Formula, Symmetry, Functional, Shear modulus of elasticity [GPa], Young's modulus [GPa]
N3Th2V, "Immm, orthorhombic", r2SCAN meta-GGA, 113, 284
Hf7Mg5N14Zr2, "C2/m, monoclinic", r2SCAN meta-GGA, 164, 395
BeGeN2, "Pna21, orthorhombic", r2SCAN+rVV10, 158, 379
Ca4FKNa4O16V4, "I-4, tetragonal", r2SCAN meta-GGA, 31, 79
monoclinic CaGa2O4, -, r2SCAN meta-GGA, 41, 105
Ag2BeGeTe4, "I-4, tetragonal", r2SCAN meta-GGA, 19, 51
As2MoTe2, "P3m1, trigonal", r2SCAN+rVV10, 21, 51
Au2BaLa2Sb4Zn, "I-42d, tetragonal", r2SCAN+rVV10, 34, 87
LiGa2Al, P4/mmm, r2SCAN meta-GGA, 37, 92
AsSe3Tl3, "R3m, rhombohedral", r2SCAN+rVV10, 8, 21
LaLu3Pd2, "P4/mmm, tetragonal", r2SCAN meta-GGA, 24, 63
BiKMg2Se, "P2/m, monoclinic", r2SCAN+rVV10, 18, 44